Computed values

At the AM05 level, Cl_O (next to 2 Hf) in Ba₂HfZrO₆ (P4/mmm, No. 123) (site fraction 1/18) (remark: doubtful: it includes the strain energy of another functional's geometry) shows a substitution energy of 4.43 eV.